Compound; Symmetry; Case; Method; Remark; Result
ScInN2; Cm; -; PBEsol; doubtful; hole eff. mass (directional harmonic avg.) 0.499 mₑ
Al3AsP2; #156; -; LDA; -; "hole eff. mass (directional harmonic avg.) 0.309 mₑ; arithmetic mean of the Voigt and Reuss shear moduli 47.03 GPa; VRH Young's modulus 118.8 GPa; elastic stiffness constant C11 155.4 GPa; elastic stiffness constant C12 52.58 GPa"
Al3InN4; #156; at 8 GPa; PBEsol; -; hole eff. mass (directional harmonic avg.) 0.735 mₑ
Cd5STe4; #160; -; r2SCAN; -; hole eff. mass (directional harmonic avg.) 0.224 mₑ